[harmonic transition-state theory on RPBE//rev-vdW-DF2] SiH2* → SiH* + H* on Si-terminated HfSi(210) (b < c < a): log10 k_fwd (s⁻¹) at 200 °C = 7.8, log10 k_fwd (s⁻¹) at 300 °C = 8.8, log10 k_fwd (s⁻¹) at 400 °C = 9.5, 300 °C reverse rate constant per site at unit coverages, log10(k/s⁻¹) = 11.7
[rev-vdW-DF2] splitting of chemisorbed SiBrCl3 into adsorbed SiCl3 and a bromine adatom on Si-terminated WSi2(112) with the tetragonal structure (remark: this method missed its lab check): activation energy (Ea) relative to the adsorbed reactant state = 0.39 eV, apparent activation energy relative to the gas-phase reactant = -0.06 eV
[r²SCAN+rVV10] antipolar o-ZrO2 (010) film (Pbca, freestanding, 2 cation layers thick), indexed with a = 10.1 Å, b = 5.3 Å, c = 5.1 Å, no adsorbates (remark: not checked against measurements; the film left that phase as it relaxed, and what it became depends on the search): mean cation–anion bond length in cation layer 1 (numbered from the surface, average of the two faces) = 2.062 Å
[ωB97X-D3(BJ)] gas-phase reaction C6H5NH2 + Si(OH)3(Si(OH)3) → SiH(OH)3 + Si(OH)3(NHC6H5), second reactant: a molecular model of an oxygen vacancy, which is an Si-Si bond; surface modeled: silica: singlet TS entropy relative to isolated reactants (T = 298 K, p = 1 bar) = -208.4 J/(mol K), ΔZPE‡ (singlet, relative to separated reactants) = 11.1 kJ mol⁻¹
[rev-vdW-DF2//r²SCAN+rVV10] bare Ru(0001), isopropoxodimethylaluminium adsorbed on a full inhibitor layer of acetylacetone (enol) (bound by Hacac → C5H7O2* + ½ H2; 2.5 per nm²), less one molecule per cell,, 1.57 nm² cell (remark: not checked against measurements): ΔE_ads for the molecularly adsorbed state (negative = stable) = -1.39 eV
[r²SCAN+rVV10] rock salt AlN with Mg on 8.33% of the cation sites and Si on 8.33% of the cation sites, stress-free, one quasi-random Al40Mg4Si4N48 cell: cell volume normalized per cation site = 16.49 Å^3
[HSE] Si DB with N_2O backbonding near the Si4O5N2/Si(001) interface, a-Si4O5N2 side of interface 1, d = 1.9 Å (remark: one site in one model; this method missed its lab check; includes rebonding): ΔQ = (Σ mi ΔR_i²)^½ between charge states +1 and 0 = 5.2 amu^½ Å
[HISS] an N dangling bond (backed by three Ga) near the interface of Si3N4 on the polar faces of GaN, 1.0 Å into the GaN from interface 2, the N face, (000-1), of GaN against Si3N4, total charge +1, reaction: N-H + H on an anion → bare N + H2 (remark: one path at one site in one model; the bonds that change differ from those named; the H2 is bound to the site; a doubtful saddle; no saddle lies above both ends; more than one step, with one saddle converged; the path dips below its start; a lower spin state wasn't relaxed; not checked against measurements): barrier for the forward reaction = 5.05 eV
[r²SCAN-D4//ωB97X-D3(BJ)] gas-phase dissociative electron attachment e⁻ + W(vinyl)Cl5 → W(vinyl)Cl4⁻ + Cl (remark: not checked against measurements): 0 K thermochemical limit for the reaction = -0.59 eV
[PBEsol ΔSCF on r²SCAN geometries] cuprite (Cu2O), Cl(O) defect, charge +1, atom: Cu with 1 O at 1.83 Å and 1 Cl at 2.13 Å, 2.1 Å from the defect (remark: such values missed their lab check, which had only other elements): Cu 2p core-level binding energy shift from the defect-free crystal = 1.05 eV
[HSE06 on r²SCAN geometries] underdense amorphous InGaZnO4 of density 5.53 g/cm³, Ga atom (bonded to 4 O; 3.49 Å from the defect) at an O vacancy (charge +2; the missing O was bonded to 3 In; nearest metals In at 2.3 Å, In at 2.4 Å, In at 3.0 Å, Ga at 3.5 Å and In at 3.6 Å) (remark: such values missed their lab check; a learned potential made the glass; includes a lasting rearrangement of the glass): ⁷¹Ga quadrupole coupling constant (C_Q) = -15.9 MHz
[rev-vdW-DF2] solid Ga(dmap)2Cl, molecular crystal, space group P-1, 2 formula units per primitive cell: average Ga–Cl bond length = 2.240 Å, average Ga–O bond length = 1.870 Å, average Ga–N bond length = 2.182 Å, min. intermol. O-H dist. = 2.27 Å, min. intermol. C-H dist. = 2.84 Å, closest approach of hydrogen atoms in different molecules = 2.33 Å
[rev-vdW-DF2] Al(C2H5)2(hfac) adsorbed on Al-terminated θ-CuAl2(001), hfac: hexafluoroacetylacetonate (remark: this method missed its lab check on binding energies): ΔG_ads (harmonic approximation, 200 °C, 10 Pa) = -0.98 eV, ΔG_ads (harmonic approximation, 300 °C, 10 Pa) = -0.65 eV, ΔG_ads (harmonic approximation, 400 °C, 10 Pa) = -0.32 eV
[PBEsol (partly with r²SCAN force constants) + T-matrix and Boltzmann transport] bixbyite In2O3, Zn(i) defect, [defect] = 1×10²⁰ cm⁻³, q = +2, ignoring scattering from mobile carriers (remark: the same calculation in r2SCAN missed its lab check on dopants that give free carriers; the defect's scattering is probably a little low): lattice thermal conductivity κL at 300 K for a boundary mean free path of 20 nm = 2.89 W/mK, lattice thermal conductivity κL at 300 K for a boundary mean free path of 100 nm = 4.20 W/mK, lattice thermal conductivity κL at 300 K for a boundary mean free path of 1000 nm = 6.55 W/mK
[optB88-vdW//r²SCAN+rVV10] a-Si3N4 slab terminated by NH2 (4.3 nm⁻²) and NH (4.3 nm⁻²), butanoic acid adsorbed, 1.16 nm² surface unit cell (remark: not checked against measurements; one patch of a glass that a learned potential made; the slab has a lower form): ΔE_ads for the molecularly adsorbed state (negative = stable) = -1.18 eV
[PBE0-D3(BJ)//ωB97X-D3(BJ)] gas-phase dissociative electron attachment e⁻ + InMe2Ph → InMe2 + Ph⁻ (remark: not checked against measurements): 0 K thermochemical limit for the reaction = 2.14 eV